| Formula | Space group | Case | Functional | Remark | Result |
|---|---|---|---|---|---|
| WC | P-6m2 | dissolved Ag, rich limits set by the pure elements or spontaneous vacancies, ignoring other compounds | r2SCAN | this method missed its lab check; this route is in doubt | equilibrium activation energy for diffusion by the C vacancy mechanism, relative to its most stable site (W-rich limit) 9.24 eV; equilibrium Ea for C-vacancy-assisted diffusion from the ground-state site, C-rich 10.62 eV |
| cubic titanium carbide | Fm3̄m | ruthenium impurity atoms dissolved, chemical-potential range limited by precipitation of the pure elements or by vacancies forming spontaneously, without other compounds as competing phases | PBEsol on r2SCAN geometries | the same calculation in r2SCAN missed its lab check | equilibrium activation energy for diffusion by the C vacancy mechanism, relative to its most stable site (Ti-rich limit) 5.19 eV; equilibrium Ea for C-vacancy-assisted diffusion from the ground-state site, C-rich 7.19 eV |